DFT results

* hydroxylated β-Ga2O3(010) (5.8 terminal OH/nm², 5.8 bridging OH/nm²), surface Ga atom (bonded to 5 O, and to F of the adsorbate; 1.9 Å below the adsorbate-free surface's top heavy atom; Ga-O 1.88 to 2.07 Å, Ga-adsorbate F 2.14 Å) beside intact adsorbed MoF6, adsorption density 0.73 nm⁻²: HSE06 ΔSCF on r2SCAN+rVV10 geometries (remark: its lab check passed, but had no case like this; at best metastable, as a reacted form is lower; a bond of the surface opens) Ga 2p3/2 binding energy shift relative to the substrate peak 0.10 eV
* GaN(10-10), with one F on each top Ga and one H on each top N, surface Ga atom (bonded to 3 N, and to O of the adsorbate; 1.6 Å below the adsorbate-free surface's top heavy atom) beside reacted MoO2Cl2 (turned into Cl2FMoO2 (with F from the slab, on F and Ga)), adsorption density 1.01 nm⁻²: r2SCAN ΔSCF on r2SCAN+rVV10 geometries (remark: its lab check passed, but had no case like this; other products may be lower) Ga 2p3/2 binding energy shift relative to the substrate peak 0.17 eV, initial-state Ga 2p3/2 chemical shift referenced to the substrate signal -0.10 eV, final-state contribution to the Ga 2p3/2 core-level shift relative to the substrate peak 0.27 eV